Simulation summary

Within HSE06, hydrogen interstitial defect in a-In-Sn-O, In/Sn = 1/1 (remark: a learned potential made the glass; not checked against measurements; in r2SCAN it would probably ionise first at some sites; a larger cell would probably lower r2SCAN's barrier at some sites) is found to have a standard deviation over sites of the lowest single-hop migration barrier for H moving between metal atoms, charge state -1 of 0.33 eV.
Within r2SCAN, hydrogen interstitial defect in a-In-Sb-O, In/Sb = 5/1 (remark: a learned potential made the glass; not checked against measurements) is found to have an inter-site standard deviation of the lowest single-step proton migration barrier between O atoms, charge +1 of 0.23 eV.
interstitial O in amorphous In-Zn oxide (In:Zn = 1:1) was studied in HSE06 (remark: a learned potential made the glass; not checked against measurements; it may sooner change its charge at most sites; a lower hop is often missed), where its standard deviation over sites of the lowest single-hop barrier (charge 0, the O-O bond passes to another pair of O) equals 0.13 eV.
Within DD-PBE0, V_O in amorphous Sn-Zn-O (Sn:Zn = 1:2 at. ratio) (remark: a learned potential made the glass; not checked against measurements; in r2SCAN it would probably ionise first at most sites; a larger cell would probably lower r2SCAN's barrier at most sites) is found to have a σ over sites of the lowest single-hop barrier for vacancy migration, charge 0 of 0.42 eV.
V_O in amorphous In-Si-O (In:Si = 5:1 at. ratio) was studied in HISS (remark: a learned potential made the glass; not checked against measurements), where its σ over sites of the lowest single-hop barrier for vacancy migration, charge +2 equals 0.49 eV.
the Cl_O defect in a-In-Ga-Zn-O with a cation ratio of In:Ga:Zn = 1:1:4 was studied in HSE06 (relaxed in HSE06) (remark: a learned potential made the glass; not checked against measurements; a lower hop is often missed; one hop doesn't show how mobile it is), where its site-to-site standard deviation of the lowest single-hop migration barrier of Cl in charge state +1 equals 0.47 eV.
Within HSE06 (relaxed in HSE06), an H at an O vacancy site in amorphous In Si oxide with In and Si in the atomic ratio 14:1 (remark: a learned potential made the glass; not checked against measurements; in r2SCAN it would probably ionise first at some sites) is found to have a standard deviation over sites of the lowest single-hop barrier, charge +1, from H on metal to a hydroxyl of 0.22 eV and a standard deviation over sites of the lowest single-hop migration barrier for H moving between metal atoms, charge state +1 of 0.28 eV.
F interstitial in 2:1:3 (In:Ga:Zn) amorphous In-Ga-Zn oxide was studied in HSE06 (relaxed in HSE06) (remark: a learned potential made the glass; not checked against measurements; a lower hop is often missed; one hop doesn't show how mobile it is), where its site-to-site standard deviation of the lowest single-hop migration barrier of F in charge state -1 equals 0.26 eV.
oxygen interstitial defect in a-Ga-Zn-O, Ga/Zn = 1/1 was studied in HISS (remark: a learned potential made the glass; not checked against measurements; a lower hop is often missed), where its standard deviation over sites of the lowest single-hop barrier (charge -2, the spare oxide ion moves on) equals 0.44 eV.
Within HSE06 (relaxed in HSE06), hydrogen interstitial defect in a-In-Al-O, In/Al = 2/1 (remark: a learned potential made the glass; not checked against measurements; in r2SCAN it would probably ionise first at some sites) is found to have a standard deviation over sites of the lowest single-hop migration barrier for H moving between metal atoms, charge state -1 of 0.35 eV.
Within HSE06 (relaxed in HSE06), O interstitial in 3:2:1 (In:Ga:Zn) amorphous In-Ga-Zn oxide (remark: a learned potential made the glass; not checked against measurements; it may sooner change its charge at most sites; a lower hop is often missed) is found to have a standard deviation over sites of the lowest single-hop barrier (charge 0, the O-O bond passes to another pair of O) of 0.29 eV.
low-density amorphous InGaZnO4 (5.53 g/cm³) with one O atom replaced by F was studied in r2SCAN (remark: a learned potential made the glass; not checked against measurements; a lower hop is often missed; one hop doesn't show how mobile it is; the sites that gave a value needn't be typical), where its site-to-site standard deviation of the lowest single-hop migration barrier of F in charge state +1 equals 0.51 eV.
an O vacancy holding one H in amorphous Ga-Sn oxide (Ga:Sn = 1:1) was studied in HISS (remark: a learned potential made the glass; not checked against measurements), where its standard deviation over sites of the lowest single-hop barrier, charge +1, from H on metal to a hydroxyl equals 0.35 eV.
Within HSE06, the Cl dopant at the O site of amorphous In-Zn-O with cation ratio In:Zn = 5:1 (remark: a learned potential made the glass; not checked against measurements; a lower hop is often missed; one hop doesn't show how mobile it is) is found to have a site-to-site standard deviation of the lowest single-hop migration barrier of Cl in charge state +1 of 0.72 eV.
Within HSE06 (relaxed in HSE06), an H at an O vacancy site in amorphous In Sn oxide with In and Sn in the atomic ratio 5:1 (remark: a learned potential made the glass; not checked against measurements; in r2SCAN it would probably ionise first at some sites) is found to have a standard deviation over sites of the lowest single-hop barrier, charge +1, from H on metal to a hydroxyl of 0.40 eV.
the F_O defect in a-In-Ga-Zn-O with a cation ratio of In:Ga:Zn = 2:1:2 was studied in r2SCAN (remark: a learned potential made the glass; not checked against measurements; a lower hop is often missed; one hop doesn't show how mobile it is), where its site-to-site standard deviation of the lowest single-hop migration barrier of F in charge state +1 equals 0.64 eV.